Computed values

B6IrOs2 (Cmcm, orthorhombic) by DFT (r2SCAN) => density 12.85 g/cm³, energy above competing phases 76 meV/atom, cohesive energy 6.86 eV/atom, states at Fermi level 0.41 per eV per atom
Al10Fe21Ta9 (P4/mmm, tetragonal) by DFT (r2SCAN) => density 10.11 g/cm³, energy above competing phases 25 meV/atom, cohesive energy 5.39 eV/atom, states at Fermi level 0.16 per eV per atom
Fe4NaP12 (Im-3, cubic) by DFT (r2SCAN) => density 4.34 g/cm³, energy above competing phases 52 meV/atom, cohesive energy 3.91 eV/atom, states at Fermi level 0.29 per eV per atom
MgS (P42/mnm) by DFT (r2SCAN) => density 1.99 g/cm³, energy above competing phases 49 meV/atom, cohesive energy 3.95 eV/atom; vs measured: MgS (Fm-3m): cohesive energy = 739 kJ/mol (heats of formation); MgS (cubic, Fm-3m): density = 2.68 g/cm³ (theoretical density)